| Formula | Space group | Theory | ⟨ε∞⟩ | Direction-averaged n(0) |
|---|---|---|---|---|
| monoclinic InSbO4 | P21/c | r²SCAN+D3(BJ) | 4.130 | 2.032 |
| monoclinic Sr3Ca3GeO8 | C2/m | r²SCAN+D3(BJ)-ATM | 3.404 | 1.845 |